CaIrInGa (#12)
functional: r2SCAN
bulk modulus B: 71 GPa

Nb4Ir5Al (#123)
functional: r2SCAN
mean Bader basin volume V_Bader of Nb: 12.6 Å^3
mean Bader basin volume V_Bader of Ir: 19.8 Å^3
mean Bader basin volume V_Bader of Al: 4.2 Å^3

YbP5O14 (#15)
functional: r2SCAN
E_form: -2.5 eV per atom

K3CdF6 (#14)
functional: HSE06
computed band gap: 0.6 eV

BaGdO3 (#74)
functional: r2SCAN
plasma frequency ωp: 2.89 eV
Fermi-surface rms average of vF: 4.40 ×10⁵ m/s
ρ0λ product: 27.3 ×10⁻¹⁶ Ω m²
min. plasma freq.: 2.73 eV
maximum plasma frequency: 3.01 eV
resistivity–mean free path product along the best axis: 25.9 ×10⁻¹⁶ Ω m²

La2Zn2In3 (#63)
functional: r2SCAN
perceptual lightness L*: 81
redness (a*): 0.00
CIE b*: 1
colour coordinate C* (CIELAB): 2

Nb4C2SbS (#187)
functional: r2SCAN
E_form: -0.7 eV per atom

K2SrMgBr6 (#14)
functional: r2SCAN+rVV10
K 3p orbital occupancy per atom: 6.0
band center ε_3p − E_VBM of occupied K states: -11.57 eV
Br 4p orbital occupancy per atom: 5.8
band center ε_4p − E_VBM of occupied Br states: -0.92 eV